At the PBE+D3(BJ) level, CdHgCl2Br2 [#11] (remark: doubtful) shows a hole conductivity effective mass (directional harmonic mean) of 1.199 m_0.
At the PBEsol level, Ge4SnSiN8 [#160] (+1% biaxial strain in the (0001) plane) shows a hole conductivity effective mass (directional harmonic mean) of 0.741 m_0, an E_strain of 3.363 meV atom⁻¹ and a mean in-plane stress σ_∥ (positive = tensile) of 5.436 GPa.
According to PBEsol, Cs2NaAlCl6 [#225] (remark: doubtful) has a hole conductivity effective mass (directional harmonic mean) of 1.613 m_0.
According to PBE, La2PbS4 [#122] (-2.4% biaxial strain in the (110) plane) has a hole conductivity effective mass (directional harmonic mean) of 0.791 m_0.
At the PBE level, K2TaSbO6 [P4/mmm] (at 10 GPa) (remark: doubtful) shows a hole conductivity effective mass (directional harmonic mean) of 1.189 m_0.
At the mBJ level, Zn2SiGeN4 [Pc] shows a hole conductivity effective mass (directional harmonic mean) of 1.248 m_0.
At the PBE+D3 level, InAl3P2As2 [R3m] shows a hole conductivity effective mass (directional harmonic mean) of 0.262 m_0.
At the PBE level, Sn2BiTaO6 [Pmm2] (remark: doubtful) shows a hole conductivity effective mass (directional harmonic mean) of 2.009 m_0.
According to r2SCAN, InAlN2 [P-6m2] (on the lattice of ScAlN2) has a hole conductivity effective mass (directional harmonic mean) of 0.598 m_0.
According to optB88-vdW, WMo3Te8 [#44] (-2.4% biaxial strain in the (001) plane) has a hole conductivity effective mass (directional harmonic mean) of 1.312 m_0.
According to vdW-DF-C09, SrHfO2 [#160] (remark: doubtful) has a hole conductivity effective mass (directional harmonic mean) of 1.612 m_0.
According to SCAN, CaAsO3 [Fm-3m] (remark: doubtful) has a hole conductivity effective mass (directional harmonic mean) of 0.522 m_0.
According to GFN1-xTB (tight binding), Mo4S3Se4Te [#8] (-1.6% uniaxial strain along [010]) has a hole conductivity effective mass (directional harmonic mean) of 2.176 m_0.
At the PBE+SOC level, CuPt-ordered Ga2PAs [#160] shows a hole conductivity effective mass (directional harmonic mean) of 0.144 m_0.
At the vdW-DF-cx level, LiZnNbO4 [P4122] (+1.6% uniaxial strain along [001], other dimensions held) shows a hole conductivity effective mass (directional harmonic mean) of 2.696 m_0.
According to r2SCAN, HfSiO4 [#65] has a hole conductivity effective mass (directional harmonic mean) of 1.731 m_0.
At the BLYP level, Lu2F3Cl3 [P-6m2] (remark: doubtful) shows a hole conductivity effective mass (directional harmonic mean) of 0.994 m_0.
At the LDA level, GeSi9 [R3m] (+1.5% biaxial strain in the (0001) plane) shows a hole conductivity effective mass (directional harmonic mean) of 0.215 m_0, an E_strain of 5.884 meV atom⁻¹ and a mean in-plane stress σ_∥ (positive = tensile) of 3.107 GPa.
According to PBEsol, NaHgAs3O6 [#146] (remark: doubtful) has a hole conductivity effective mass (directional harmonic mean) of 1.038 m_0.
According to GFN1-xTB (tight binding), ZrTi3O8 [#71] (+2% biaxial strain in the (001) plane, other dimensions held) has a hole conductivity effective mass (directional harmonic mean) of 0.883 m_0, an E_strain of 9.321 meV atom⁻¹ and a mean in-plane stress σ_∥ (positive = tensile) of 7.248 GPa.
According to PBE, SrCaTiZrO6 [#216] (remark: doubtful) has a hole conductivity effective mass (directional harmonic mean) of 1.250 m_0.
According to rev-vdW-DF2, ScGe2SbTe5 [#156] has a hole conductivity effective mass (directional harmonic mean) of 0.128 m_0.
According to PBE+D3(BJ), AlCl3 [#12] (-2.4% biaxial strain in the (001) plane) has a hole conductivity effective mass (directional harmonic mean) of 1.566 m_0, an E_strain of 8.092 meV atom⁻¹ and a mean in-plane stress σ_∥ (positive = tensile) of -2.521 GPa.
At the PBE level, ZnFe2HfO6 [R3] shows a hole conductivity effective mass (directional harmonic mean) of 2.054 m_0, a modulus of rigidity (Hill average) of 52.16 GPa, a Young's modulus (Voigt–Reuss–Hill average) of 141.3 GPa, a C11 of 276.9 GPa and a C12 of 146.3 GPa.
At the SCAN level, PbGeSi2O8 [P3m1] shows a hole conductivity effective mass (directional harmonic mean) of 2.312 m_0.
According to r2SCAN, Mg3Al2N4 [#15] (-1.2% uniaxial strain along [100]) has a hole conductivity effective mass (directional harmonic mean) of 0.791 m_0.
According to PBEsol, SnSi3O8 [#143] (remark: doubtful) has a hole conductivity effective mass (directional harmonic mean) of 2.384 m_0.
Measurements on CdSe (P63mc) find a hole mass of 0.6 m_e (density-of-states). According to r2SCAN, wurtzite CdSe [#186] has a hole conductivity effective mass (directional harmonic mean) of 0.273 m_0.
At the PBE+D3(BJ) level, ZrS2 [#164] shows a hole conductivity effective mass (directional harmonic mean) of 0.625 m_0.
According to vdW-DF-cx, InGaSe2 [#186] has a hole conductivity effective mass (directional harmonic mean) of 0.143 m_0.
According to LDA, Sr3MgPtO6 [#167] (remark: doubtful: the differences between the cells may be largely numerical noise or rounding) has a hole conductivity effective mass (directional harmonic mean) of 1.669 m_0.
At the WC level, Ti2GeO6 [#5] (remark: doubtful) shows a hole conductivity effective mass (directional harmonic mean) of 2.650 m_0.